* Ni2Al5, (001) film, about 10 Å thick, with Ga for the outermost Al: BEEF-vdW work function Φ 4.71 eV
* RhNiZn2 (P4/mmm), neutral Zn-on-Rh antisite, 32-atom cell, from the pure elements: r2SCAN+rVV10 energy of formation 0.96 eV
* half-Heusler ZrPdGe, Pt$_{Pd}$ defect, 1 out of 16: DD-r2SCANH calculated maximum bandgap in the neighbourhood of the Fermi energy 0.927 eV, calculated HOMO-LUMO gap 0.927 eV
* monoclinic Tl$_2$ZrSe$_3$ (P2$_1$/m, #11), (010) facet, 6.0 Å thick film: DFT (PBEsol) surface energy σ 0.44 J m⁻²